Calculated properties

## AgInPCl (space group P3m1), +4.5% biaxial strain in the (10-10) plane, other dimensions held
PET-OMAD-S+D3(BJ) (machine-learned potential) results
remark: without LO-TO splitting
ω_max(Γ): 313 cm⁻¹